DFT results

1. rhombohedral Au4C3 (#166): PBE+D3(BJ) volume 14 Å³ per atom